Formula; System; Theory; Remark; Estimated kinetic energy of outward center-of-mass motion of escaped AlF for a recoil of 12.36 eV [eV]; Estimated kinetic energy of outward center-of-mass motion of escaped AlF for a recoil of 13.07 eV [eV]; Estimated kinetic energy of outward center-of-mass motion of escaped AlF for a recoil of 14.61 eV [eV]
initially bare Al(110), then modified (added F: 13.3 per nm²); recoil ejection of AlF from the surface, kick along the outward normal to the group AlF as a whole with ligands that it shared with its neighbours, which has 1 Al-Al, 5 Al-F and 1 F-Al bonds to the surface and whose Al lies 2.37 Å below the highest atom, 0.90 nm² cell at 0 K; r²SCAN molecular dynamics; not checked against measurements; 0.52; 2.08; 4.21